Computed values

lead hafnium niobium oxide (Pb<sub>3</sub>HfNb<sub>2</sub>O<sub>9</sub>) (Cmmm) by MACE-MPA-0 (machine-learned potential) (remark: without LO-TO splitting) => highest Γ-point phonon frequency 634 cm-1
ordered W<sub>0.5</sub>Mo<sub>0.5</sub>SeTe (P-6m2), +2.25% strain applied along the [1-100] axis by LAK => calculated VBM–CBM gap 0.54 eV